We ran DFT-PBEsol on Mo3B2 in P4/mbm (remark: not checked against measurements) and found that its (ħω_p,a)² is 36.4 eV² and its c-axis Drude plasma energy squared is 23.8 eV².
When Li2AuGa in F-43m is calculated with DFT-r2SCAN (remark: not checked against measurements), the squared free-carrier (Drude) plasma energy is 61.6 eV².
We ran DFT-PBEsol on cubic Laves phase CuBe2 (remark: not checked against measurements) and found that its squared free-carrier (Drude) plasma energy is 33.0 eV².
When Pt5AgSi in P4/mmm is calculated with r2SCAN+SOC (remark: not checked against measurements), the (ħω_p,a)² is 26.3 eV² and the c-axis Drude plasma energy squared is 15.2 eV².